{"compound": "monoclinic HfO2", "system": "Zr_Hf–S_O center, charge -1, spin 1/2, on the O site with 3 Hf at a mean 2.08 Å, about C1 symmetry, nucleus: Hf with 7 O at 2.05 to 2.25 Å, 3.3 Å from the atom with the most spin", "method": "HSE06 hybrid DFT", "atomic spin population (Voronoi partitioning) [electrons]": 0.028, "d-orbital spin population in the atom's PAW sphere [electrons]": 0.027}